orthorhombic Mo5 Ta1 (space group Cmmm, orthorhombic) | DFT-r2SCAN | absorption of a small sphere in water (400 to 700 nm): 9.4 μm²/μm³ | absorption of a small sphere in water (700 to 1350 nm): 4.0 μm²/μm³
rhombohedral Mg1 Sc2 Y1 Zn4 (space group R-3m, rhombohedral) | DFT-r2SCAN | absorption of a small sphere in water (400 to 700 nm): 17 μm²/μm³ | absorption of a small sphere in water (700 to 1350 nm): 7.3 μm²/μm³
Ca5InGa2 (space group I4/mcm) | DFT-r2SCAN | absorption of a small sphere in water (400 to 700 nm): 37 μm²/μm³ | absorption of a small sphere in water (700 to 1350 nm): 7.3 μm²/μm³
MgHf4Zr5 (space group P4/mmm) | DFT-r2SCAN | absorption of a small sphere in water (400 to 700 nm): 17 μm²/μm³ | absorption of a small sphere in water (700 to 1350 nm): 4.8 μm²/μm³
tetragonal Al1 Mn1 Ru2 (space group P4/mmm, tetragonal) | DFT-r2SCAN | absorption of a small sphere in water (400 to 700 nm): 12 μm²/μm³ | absorption of a small sphere in water (700 to 1350 nm): 4.8 μm²/μm³
La3ScMg4 (space group P4/mmm) | DFT-r2SCAN | absorption of a small sphere in water (400 to 700 nm): 21 μm²/μm³ | absorption of a small sphere in water (700 to 1350 nm): 4.8 μm²/μm³
NbTeSe2 (space group P2/m) | r2SCAN+rVV10 | absorption of a small sphere in water (400 to 700 nm): 26 μm²/μm³ | absorption of a small sphere in water (700 to 1350 nm): 6.1 μm²/μm³
Hf3Rh2Al3 (space group P-62m) | DFT-r2SCAN | absorption of a small sphere in water (400 to 700 nm): 14 μm²/μm³ | absorption of a small sphere in water (700 to 1350 nm): 4.1 μm²/μm³
rhombohedral B2 Ca2 Pd6 Pt1 Sr1 (space group R-3m, rhombohedral) | DFT-r2SCAN | absorption of a small sphere in water (400 to 700 nm): 22 μm²/μm³ | absorption of a small sphere in water (700 to 1350 nm): 4.8 μm²/μm³
cubic Ag1 Hf3 (space group Pm-3n, cubic) | DFT-r2SCAN | absorption of a small sphere in water (400 to 700 nm): 16 μm²/μm³ | absorption of a small sphere in water (700 to 1350 nm): 3.6 μm²/μm³
tetragonal Bi1 Ca1 Zr1 (space group I4/mmm, tetragonal) | r2SCAN+rVV10 | absorption of a small sphere in water (400 to 700 nm): 14 μm²/μm³ | absorption of a small sphere in water (700 to 1350 nm): 9.0 μm²/μm³
Sr2Pt3Ga5 (space group Ibam) | DFT-r2SCAN | absorption of a small sphere in water (400 to 700 nm): 23 μm²/μm³ | absorption of a small sphere in water (700 to 1350 nm): 5.4 μm²/μm³